Pa2LiCs2Se6 in C2/m by r2SCAN+rVV10 shifted to the HSE06 gap -> refractive index in the long-wavelength limit 2.47, electronic dielectric constant 6.09, n(589 nm) 2.35, long-wavelength Δn 0.619, refractive-index anisotropy at 589 nm 0.437, lowest photon energy with direct absorption coefficient α_dir ≥ 1 μm⁻¹ 1.07 eV